Simulation summary

compound & case & theory & remark & Bader charge Q$_B$ (reacting H, TS) [e] & Bader charge Q$_B$ (reacting Ta, TS) [e] & Bader charge Q$_B$ (reacting N, TS) [e] \\
\hline
hydroxylated α-Al$_2$O$_3$ (0001) with a bridging OH density of 15.3 nm⁻² & reaction O-H* + Ta(NtBu)(NMe2)3 → O-Ta(NtBu)(NMe2)2* + HNMe2 (first ligand exchange), lateral cell size 1.37 nm² & r²SCAN+rVV10 & charges from the smooth valence density & 0.59 & 2.50 & -1.24 \\